r2SCAN predicts that the (10-10) face of NiAs-type NbS has an E_ads(H) from r2SCAN of -0.42 eV.
r2SCAN predicts that the (112) face of SrPdSn3 (space group I4mm) has an E_ads(H) from r2SCAN of 0.096 eV, a r²SCAN adsorption energy of CO of -0.87 eV and a r2SCAN adsorption energy of H relative to that of CO of 0.96 eV.
r2SCAN predicts that the (0001) surface of Zr5C3N2 (space group R-3m) has an E_ads(H) from r2SCAN of -1.27 eV.
r2SCAN gives the (301) face of FeCo8 (space group I4/mmm) an E_ads(H) from r2SCAN of -0.70 eV, an E_ads(N) from r2SCAN of -0.37 eV and a hydrogen adsorption energy minus nitrogen adsorption energy with the r2SCAN meta-GGA functional of -0.339 eV.